Simulation summary

compound	space group	system	theory	remark	result
tetragonal Nb4Sn3 intermetallic	I4/mmm	Al-on-Sn substitution (14-fold site), 1 out of 15	DFT (r2SCAN)	-	lattice constant a 3.595 Å; c lattice constant 21.08 Å; average distance from the dopant site to its 14 nearest neighbors 3.141 Å; volume change per atom -0.841 %
CeS2	P4/nmm	(100) surface, 16.0 Å film	hybrid DFT (HSE06)	doubtful: this k-mesh is coarse for a metal	ionisation energy 6.83 eV
orthorhombic palladium platinum germanide Pd4Pt2Ge3	Amm2	-	DFT (r2SCAN)	-	mean atomic volume 15.2 Å³ per atom
monoclinic lead tin mercury sulfide Pb2Sn2HgS5(010)	Cm	t_film = 6.2 Å	hybrid DFT (HSE06)	-	E_vac − E_CBM 3.89 eV
triclinic PbBi3Fe3TiO12	P1	neutral Pb on the Bi site (site 2 of 3), 40-atom cell, chemical potentials of the pure elements	DFT (LDA)	not the ground state; doubtful: it includes the strain energy of another functional's geometry	E_form 0.27 eV
monoclinic WTi7Si5Ge3	Pm	neutral Ti vacancy (site 3 of 7), 32-atom host supercell	HSE03	-	average DOS within approximately ±0.4 eV of the Fermi level 0.454 states/eV per atom
hexagonal Ta3Zr3GaBi2 intermetallic	P-62m	-	DFT (r2SCAN)	doubtful: the cell's symmetry or starting geometry may have kept it from a lower structure	mass per unit volume 11.45 g/cm³; average nearest-neighbor distance 2.758 Å; lattice constant a 7.514 Å; c lattice constant 3.870 Å; average distance between Ta and its 12 nearest neighbours 3.066 Å
hexagonal ordered RhZn2Ge0.5Si0.5	P-6m2	-	DFT (PBEsol)	-	C33 247.6 GPa; C44 50.91 GPa; Poisson's ratio (Voigt–Reuss–Hill average) 0.320; longitudinal sound velocity vl (polycrystalline) 5.303 km/s; vt (polycrystal) 2.727 km/s; θD from elastic constants 371.9 K
tetragonal hafnium titanium germanide Hf2TiGe2	P4/mbm	neutral N at an interstitial site, 30-atom cell, chemical potentials of the pure elements	vdW-DF3-opt1	doubtful: it includes the strain energy of another functional's geometry	E_form -3.57 eV
tetragonal ordered Hf0.5Zr1.5Au(110)	P4mm	t_film = 9.2 Å	DFT (r2SCAN)	-	average nearest-neighbor distance 2.869 Å; extent of the slab's atomic coordinates along the surface normal 7.100 Å; minimum atomic pair distance r_min 2.781 Å
antiperovskite Ca3SnO	Pm-3m	Cl substituting for Sn, 1 in 7	LAK	doubtful: it includes the strain energy of another functional's geometry	ΔE_sub 1.25 eV
PtIn2	Fm-3m	Na substituting for Pt, 1 in 8	MACE-MPA-0 (machine-learned potential)	-	ΔE_sub 2.59 eV
orthorhombic sodium oxide NaO3(100)	Imm2	t_film = 9.3 Å	DFT (LDA)	doubtful: the cells may differ in a second way, such as a distortion that only some of them made, so their differences needn't come from the stated change	average DOS within approximately ±0.2 eV of the Fermi level 0.442 states/eV per atom
trigonal lead zinc telluride PbZnTe2	P3m1	-	evGW0@r²SCAN	-	calculated band gap 0.96 eV
Ca2MgGa3Al4	P-4m2	-	r²SCAN+rVV10+SOC	-	average DOS within approximately ±0.4 eV of the Fermi level 0.249 states/eV per atom
tetragonal RhCo3 intermetallic	P4/mmm	(110) facet, t_film = 3.6 Å	DFT (r2SCAN)	-	total magnetic moment per atom 1.78 Bohr magnetons per atom
rhombohedral Ca3Au4Sn intermetallic	R-3m	Ga-on-Sn substitution, 1 out of 4	DFT (PBEsol)	-	average DOS within approximately ±0.4 eV of the Fermi level 0.399 states/eV per atom
trigonal tantalum niobium vanadium carbide Ta6NbVC4	P3m1	neutral vanadium on the Nb site, 48-atom host supercell	DFT (r2SCAN)	-	mean outward displacement of first-shell atoms from the defect site -0.049 Å; maximum host-atom displacement 0.051 Å
hexagonal Zr3NbC2N2(11-20)	P-6m2	t_film = 6.3 Å	hybrid DFT (HSE06)	-	average DOS within approximately ±0.2 eV of the Fermi level 0.440 states/eV per atom
SrZrSbAsO8	Cm	-	r²SCAN+rVV10	-	mean atomic volume 15.1 Å³ per atom
hexagonal titanium molybdenum nitride TiMoN2	P63/mmc	neutral Ti on the Mo site, 32-atom host supercell	DFT (LDA)	-	average DOS within approximately ±0.4 eV of the Fermi level 0.433 states/eV per atom
tetragonal Mg3Y4Ir intermetallic	P4/mmm	Lu-on-Y substitution (14-fold site), 1 out of 16	r²SCAN+SOC	doubtful: it includes the strain energy of another functional's geometry	ΔE_sub 0.11 eV
tetragonal Nb2Rh9Zn intermetallic	P4/mmm	neutral Nb on the Zn site, 48-atom host supercell	HSE03	-	average DOS within approximately ±0.4 eV of the Fermi level 0.545 states/eV per atom
monoclinic tantalum niobium indium sulfide Ta2NbIn2S6	C2	Cl-on-S substitution, 1 out of 18	DFT (PBEsol)	-	lattice constant a 9.925 Å; lattice parameter b 5.731 Å; c lattice constant 8.643 Å; average distance from the dopant site to its 3 nearest neighbors 2.511 Å; volume change per atom 0.835 %
Sr2VNbO6	C2/m	-	TM	-	average DOS within approximately ±0.4 eV of the Fermi level 0.308 states/eV per atom; spin polarization P close to the Fermi level 60.36 %; largest single-site spin moment (m_max) 1.395 μ_B
orthorhombic SrLaAgS2Te	Cmcm	neutral interstitial Te, 36-atom host supercell	hybrid DFT (HSE06)	-	calculated largest energy gap near the Fermi level 1.792 eV; calculated gap between the highest occupied and lowest unoccupied levels 1.792 eV
RuRh5Al6	Immm	Ge substituting for Al (next to 6 Rh and 2 Ru), 1 in 12	DFT (r2SCAN)	-	lattice constant a 4.207 Å; lattice parameter b 5.966 Å; c lattice constant 12.63 Å; average distance from the dopant site to its 8 nearest neighbors 2.564 Å; volume change per atom 0.326 %
Zn3V2O8	Cmce	H substituting for O (4-fold site), 1 in 16	DFT (PBEsol)	-	lattice constant a 6.047 Å; lattice parameter b 11.68 Å; c lattice constant 8.159 Å; average distance from the dopant site to its 4 nearest neighbors 2.097 Å; volume change per atom 0.490 %
tetragonal scandium molybdenum silicide Sc2MoSi2	P4/mbm	-	DFT (PBEsol)	without LO-TO splitting	highest phonon wavenumber at q = 0 (without LO–TO splitting) 433 cm^-1
ZrRhCuIn intermetallic	-	slab model of the (110) surface, ~9 Å thick, outermost Cu replaced by Au	DFT (LDA)	-	average DOS within approximately ±0.2 eV of the Fermi level 0.692 states/eV per atom
monoclinic Zr3Fe4In intermetallic	C2/m	-	DFT (PBEsol)	-	mean atomic volume 15.0 Å³ per atom
orthorhombic Mg2Pd8Zn intermetallic	Cmmm	-	PBEsol+DMFT	-	largest long-lived d-shell local moment in the paramagnetic state 0.047 μ_B; max. instantaneous d moment 0.521 μ_B